formula & space group & system & theory & result \\
\hline
Sc5Ag4Al & P4/mmm & +1.5% biaxial strain in the (100) plane, other dimensions held & r2SCAN & mean distance to the closest neighbouring atom 2.971 Å; distance from aluminum to the closest atom in its first coordination shell 2.986 Å; longest Al bond length in the first coordination shell 2.986 Å \\
Rb2SiSb2 & Ibam, #72 & +1% biaxial strain in the (010) plane, other dimensions held & HSE06 & mean distance to the closest neighbouring atom 3.058 Å; distance from silicon to the closest atom in its first coordination shell 2.612 Å; longest Si bond length in the first coordination shell 2.612 Å \\